Q: What does DFT-LDA give for P42/nmc tetragonal ZrO2, Bi on 18.8% of cation sites, compensating O vacancies on 4.69% of O sites (stress-free, one quasi-random Zr26Bi6O61 cell) (remark: the same calculation in r2SCAN+rVV10 missed its lab check; a more distorted form of the stress-free polar phase is lower)?
A: The energy relative to the polar Pca21 phase is -43.3 meV per formula unit.

Task: estimate the DFT (PBEsol) result for monoclinic (P21/c) Hf0.5Zr0.5O2 with Y on 6.25% of the cation sites, Sc on 6.25% of the cation sites and compensating vacancies on 3.12% of the O sites (stress-free, one quasi-random Hf14Zr14Y2Sc2O62 cell) (remark: not checked against measurements; the polar phase is strongly distorted).
Answer: energy relative to the polar Pca21 phase -35.0 meV per formula unit

Q: What does r2SCAN meta-GGA give for the nonpolar orthorhombic Pbcn polymorph of HfO2 at an In cation fraction of 6.25% and a compensating O-vacancy site fraction of 1.56% (stress-free, one quasi-random Hf30In2O63 cell) (remark: not checked against measurements)?
A: The energy relative to the polar Pca21 phase is 33.5 meV per formula unit.

Task: estimate the DFT (PBEsol) result for Gd,Nb co-doped antipolar orthorhombic Pbca HfO2 with 3.12% Gd and 3.12% Nb on the cation sites (stress-free, one quasi-random Hf30GdNbO64 cell) (remark: not checked against measurements).
Answer: energy relative to the polar Pca21 phase -16.7 meV per formula unit

Task: estimate the r2SCAN meta-GGA result for monoclinic (P21/c) HfO2 with Dy on 6.25% of the cation sites and compensating vacancies on 1.56% of the O sites (stress-free, one quasi-random Hf30Dy2O63 cell) (remark: not checked against measurements).
Answer: energy relative to the polar Pca21 phase -51.3 meV per formula unit

Task: estimate the HSE06 on r2SCAN+rVV10 geometries result for P21/c ZrO2 with 9.38% of the cations replaced by Cd, charge-balanced by O vacancies at 4.69% site concentration (stress-free, one quasi-random Zr29Cd3O61 cell) (remark: not checked against measurements; the polar phase is strongly distorted).
Answer: energy relative to the polar Pca21 phase -53.8 meV per formula unit

Q: What does HSE06 on r2SCAN+rVV10 geometries give for monoclinic ZrO2, space group P21/c, with La on 6.25% and Ta on 6.25% of cation sites (stress-free, one quasi-random Zr28La2Ta2O64 cell) (remark: not checked against measurements)?
A: The energy relative to the polar Pca21 phase is -41.9 meV per formula unit.

Q: What does DFT (PBEsol) give for P42/nmc tetragonal ZrO2, Be on 3.12% of cation sites, compensating O vacancies on 1.56% of O sites (stress-free, one quasi-random Zr31BeO63 cell) (remark: the same calculation in r2SCAN+rVV10 missed its lab check)?
A: The energy relative to the polar Pca21 phase is -6.4 meV per formula unit.

Task: estimate the DFT (PBEsol) result for Ti-doped orthorhombic Pbcn Hf0.5Zr0.5O2 with 18.8% of cation sites doped (stress-free, one quasi-random Hf13Zr13Ti6O64 cell) (remark: not checked against measurements).
Answer: energy relative to the polar Pca21 phase 27.5 meV per formula unit

Q: What does DFT-LDA give for P42/nmc tetragonal Hf0.5Zr0.5O2, Mn on 9.38% of cation sites, compensating O vacancies on 4.69% of O sites (stress-free, one quasi-random Zr15Hf14Mn3O61 cell) (remark: the same calculation in r2SCAN+rVV10 missed its lab check; the tetragonal cell is distorted, and is tetragonal only on average; an electronic state is unsure)?
A: The energy relative to the polar Pca21 phase is -31.3 meV per formula unit.

Task: estimate the r2SCAN meta-GGA result for co-substituted orthorhombic HfO2 (space group Pbcn, No. 60) with 6.25% Sc occupancy of the cation sites and 3.12% F occupancy of the anion sites (stress-free, one quasi-random Hf30Sc2O62F2 cell) (remark: not checked against measurements).
Answer: energy relative to the polar Pca21 phase 29.4 meV per formula unit

Task: estimate the DFT (PBEsol) result for lutetium and tantalum co-doped o-Hf0.5Zr0.5O2 (Pbcn), dopant contents 6.25% Lu and 6.25% Ta of cation sites (stress-free, one quasi-random Hf14Zr14Lu2Ta2O64 cell) (remark: not checked against measurements).
Answer: energy relative to the polar Pca21 phase 76.4 meV per formula unit

Q: What does HSE06 on r2SCAN+rVV10 geometries give for Mn:ZrO2 in the antipolar Pbca phase, 6.25 cation% Mn, with compensating V_O on 3.12% of O sites (stress-free, one quasi-random Zr30Mn2O62 cell) (remark: not checked against measurements)?
A: The energy relative to the polar Pca21 phase is -6.0 meV per formula unit.

Q: What does HSE06 on r2SCAN+rVV10 geometries give for Si-doped orthorhombic Pbcn HfO2 with 3.12% of cation sites doped (stress-free, one quasi-random Hf31SiO64 cell) (remark: not checked against measurements)?
A: The energy relative to the polar Pca21 phase is -17.3 meV per formula unit.

Q: What does HSE06 on r2SCAN+rVV10 geometries give for molybdenum-doped monoclinic HfO2, S.G. P21/c, cation-site fractions 12.5% Mo and 6.25% compensating vacancies (stress-free, one quasi-random Hf26Mo4O64 cell) (remark: not checked against measurements)?
A: The energy relative to the polar Pca21 phase is -66.0 meV per formula unit.

Q: What does r2SCAN meta-GGA give for P42/nmc-phase Hf0.5Zr0.5O2 with 6.25% Y and 6.25% Gd cation substitution, compensated by vacancies on 3.12% of the O sites (stress-free, one quasi-random Hf14Zr14Y2Gd2O62 cell) (remark: the same calculation in r2SCAN+rVV10 missed its lab check; the tetragonal cell is distorted, and is tetragonal only on average; nearer to cubic than to tetragonal)?
A: The energy relative to the polar Pca21 phase is -19.4 meV per formula unit.

Q: What does DFT (PBEsol) give for tetragonal P42/nmc Hf0.5Zr0.5O2 with In and Ta substituting 3.12% and 3.12% of the cations, respectively (stress-free, one quasi-random Hf15Zr15InTaO64 cell) (remark: the same calculation in r2SCAN+rVV10 missed its lab check)?
A: The energy relative to the polar Pca21 phase is 50.8 meV per formula unit.

Task: estimate the DFT-LDA result for tetragonal (P42/nmc) ZrO2 with Zn on 6.25% of the cation sites and compensating vacancies on 3.12% of the O sites (stress-free, one quasi-random Zr30Zn2O62 cell) (remark: the same calculation in r2SCAN+rVV10 missed its lab check).
Answer: energy relative to the polar Pca21 phase -32.1 meV per formula unit

Task: estimate the DFT (PBEsol) result for ZrO2:Te (3.12 cat%) in the monoclinic P21/c phase (stress-free, one quasi-random Zr31TeO64 cell) (remark: not checked against measurements).
Answer: energy relative to the polar Pca21 phase -53.7 meV per formula unit

Task: estimate the r2SCAN+rVV10 result for antipolar orthorhombic (Pbca) Hf0.5Zr0.5O2 with Ni on 6.25% of the cation sites and compensating vacancies on 3.12% of the O sites (stress-free, one quasi-random Hf15Zr15Ni2O62 cell) (remark: not checked against measurements).
Answer: energy relative to the polar Pca21 phase -9.6 meV per formula unit

Q: What does r2SCAN+rVV10 give for Si-doped monoclinic ZrO2 (P21/c) with 3.12% of cation sites doped and uncompensated O vacancies on 3.12% of O sites (stress-free, one quasi-random Zr31SiO62 cell) (remark: not checked against measurements)?
A: The energy relative to the polar Pca21 phase is -29.6 meV per formula unit.

Q: What does r2SCAN+rVV10 give for B:ZrO2 in the antipolar Pbca phase, 6.25 cation% B, with compensating V_O on 1.56% of O sites (stress-free, one quasi-random Zr30B2O63 cell) (remark: not checked against measurements)?
A: The energy relative to the polar Pca21 phase is -6.4 meV per formula unit.

Q: What does DFT (PBEsol) give for P42/nmc tetragonal ZrO2, Ca on 9.38% of cation sites, compensating O vacancies on 4.69% of O sites (stress-free, one quasi-random Zr29Ca3O61 cell) (remark: the same calculation in r2SCAN+rVV10 missed its lab check; the polar phase is strongly distorted)?
A: The energy relative to the polar Pca21 phase is -53.1 meV per formula unit.

Q: What does DFT-LDA give for antipolar orthorhombic (Pbca) ZrO2 with Y on 6.25% of the cation sites and compensating vacancies on 1.56% of the O sites, with the dopants filling adjacent cation planes in turn, normal to the polar phase's c axis (stress-free, Zr30Y2O63 cell) (remark: not checked against measurements)?
A: The energy relative to the polar Pca21 phase is -10.8 meV per formula unit.

Q: What does DFT (PBEsol) give for monoclinic (P21/c) HfO2 with Al on 12.5% of the cation sites and compensating vacancies on 3.12% of the O sites, with the dopants filling adjacent cation planes in turn, normal to the polar phase's a axis (stress-free, Hf28Al4O62 cell) (remark: not checked against measurements)?
A: The energy relative to the polar Pca21 phase is -72.9 meV per formula unit.

Task: estimate the r2SCAN+rVV10 result for Zr-doped orthorhombic Pbcn HfO2 with 50% of cation sites doped (stress-free, one quasi-random Hf16Zr16O64 cell) (remark: not checked against measurements).
Answer: energy relative to the polar Pca21 phase 89.0 meV per formula unit

Task: estimate the r2SCAN meta-GGA result for tetragonal (P42/nmc) Hf0.5Zr0.5O2 with Cd on 6.25% of the cation sites and compensating vacancies on 3.12% of the O sites (stress-free, one quasi-random Hf15Zr15Cd2O62 cell) (remark: the same calculation in r2SCAN+rVV10 missed its lab check; the tetragonal cell is distorted, and is tetragonal only on average).
Answer: energy relative to the polar Pca21 phase -3.5 meV per formula unit

Task: estimate the DFT (PBEsol) result for tetragonal HfO2:Ce (P42/nmc, Ce at 25% of cations) (stress-free, one quasi-random Hf24Ce8O64 cell) (remark: the same calculation in r2SCAN+rVV10 missed its lab check; the tetragonal cell is distorted, and is tetragonal only on average).
Answer: energy relative to the polar Pca21 phase 10.2 meV per formula unit

Task: estimate the r2SCAN meta-GGA result for tetragonal (P42/nmc) ZrO2 with V on 12.5% of the cation sites and compensating vacancies on 3.12% of the cation sites (stress-free, one quasi-random Zr27V4O64 cell) (remark: the same calculation in r2SCAN+rVV10 missed its lab check; the tetragonal cell is distorted, and is tetragonal only on average).
Answer: energy relative to the polar Pca21 phase -28.3 meV per formula unit

Task: estimate the DFT-LDA result for P21/c ZrO2 with 6.25% of the cations replaced by Gd, charge-balanced by O vacancies at 1.56% site concentration (stress-free, one quasi-random Zr30Gd2O63 cell) (remark: not checked against measurements).
Answer: energy relative to the polar Pca21 phase -26.5 meV per formula unit

Q: What does HSE06 on r2SCAN+rVV10 geometries give for monoclinic HfO2, space group P21/c, with Al on 12.5% and Ta on 12.5% of cation sites (stress-free, one quasi-random Hf24Al4Ta4O64 cell) (remark: not checked against measurements)?
A: The energy relative to the polar Pca21 phase is -71.1 meV per formula unit.

Task: estimate the HSE06 on r2SCAN+rVV10 geometries result for monoclinic (P21/c) HfO2 with Gd on 12.5% of the cation sites and Ta on 12.5% of the cation sites (stress-free, one quasi-random Hf24Gd4Ta4O64 cell) (remark: not checked against measurements).
Answer: energy relative to the polar Pca21 phase -41.7 meV per formula unit